Computed values

We ran DFT (LDA) on Y<sub>6</sub>Zn<sub>3</sub>Si<sub>2</sub>Ge (C2/m, monoclinic) (remark: doubtful: it includes the strain energy of another functional's geometry) and found that its formation energy from the elements is -0.54 eV atom⁻¹.
When a C atom occupying a B lattice site in BaPt<sub>4</sub>B<sub>4</sub> (I4/m, tetragonal) (substitution level 1/12) is calculated with rev-vdW-DF2 (remark: doubtful: it includes the strain energy of another functional's geometry), the substitution energy is 2.33 eV.
In the lab, MnAl (τ, P4/mmm) shows an ordered moment of 1.94 μB (for Mn). When MnAl (Pm-3m, cubic) is calculated with DFT (LDA), the near-Fermi-level density of states (DOS, window half-width ≈ 0.4 eV) is 1.158 states/eV per atom, the DOS spin polarization near E<sub>F</sub> is -66.34 % and the maximum spin magnetic moment on a single atom is 1.823 Bohr magnetons.
We ran hybrid DFT (HSE06) on a (110)-oriented BaPdZnSb<sub>2</sub> surface (P4/nmm, tetragonal) (slab thickness = 9.5 Å) (remark: doubtful: it includes the strain energy of another functional's geometry) and found that its γ<sub>surf</sub> is 0.61 J/m^2.
We ran hybrid DFT (HSE06) on ScW<sub>5</sub> (C2/m, monoclinic) and found that its volume per atom is 16.4 Å³ per atom.
When Cu<sub>2</sub>CoIrS<sub>4</sub> (Pm, monoclinic) is calculated with DFT (r2SCAN), the Θ<sub>D</sub> (elastic) is 303.0 K.
We ran DFT-PBEsol on a neutral Ag self-interstitial in Ag<sub>4</sub>GaSn (C2/m, monoclinic) (supercell size: 24 atoms) and found that its near-Fermi-level density of states (DOS, window half-width ≈ 0.4 eV) is 0.275 states/eV per atom.
We ran r2SCAN+D3(BJ) on an As atom occupying a P lattice site (site 1 of 2) in Cu<sub>3</sub>P<sub>2</sub>O<sub>8</sub> (R3, rhombohedral) (substitution level 1/4) (remark: not the ground state) and found that its net μ<sub>spin</sub> per cell is 6 Bohr magnetons and its maximum spin magnetic moment on a single atom is 0.699 Bohr magnetons.
We ran HSE12s on the (110) surface of TiNbVIr (F-43m) (13.1 Å film) (remark: doubtful: it includes the strain energy of another functional's geometry) and found that its γ<sub>surf</sub> is 2.61 J/m^2.
We ran hybrid DFT (HSE06) on In substituting for Hg in K2HgSiTe4 (I-42m) (1 in 4) and found that its calculated maximum gap around the Fermi energy is 1.315 eV and its calculated energy of the lowest unoccupied state relative to the highest occupied state is 0.000 eV.
We ran hybrid DFT (HSE06) on a (001)-oriented ZrPtSi<sub>2</sub> surface (Cmcm, orthorhombic) (slab thickness = 9.8 Å) and found that its E<sub>vac</sub> − E<sub>F</sub> is 4.48 eV.
When FeSi2 (P4/mmm) is calculated with DFT-PBEsol, the near-Fermi-level density of states (DOS, window half-width ≈ 0.4 eV) is 0.404 states/eV per atom.
We ran r2SCAN+rVV10 on a (100)-oriented CuHg<sub>2</sub>BS<sub>4</sub> surface (I-4, tetragonal) (slab thickness = 13.6 Å) and found that its electron affinity χ is 5.24 eV.
We ran DFT (r2SCAN) on a (10-10)-oriented Ta<sub>2</sub>Co<sub>3</sub>Si surface (P6<sub>3</sub>/mmc, hexagonal) (slab thickness = 12.5 Å) and found that its near-Fermi-level density of states (DOS, window half-width ≈ 0.2 eV) is 1.011 states/eV per atom.
When a sheet of TiMoSeTe3 (C2/m) (1 layer) is calculated with TM (remark: doubtful: it includes the strain energy of another functional's geometry), the formation energy from the elements is -0.51 eV atom⁻¹.
We ran DFT (LDA) on a (111)-oriented L12 TiAl<sub>3</sub> surface (slab thickness = 9.1 Å) (remark: doubtful: it includes the strain energy of another functional's geometry) and found that its γ<sub>surf</sub> is 1.21 J/m^2.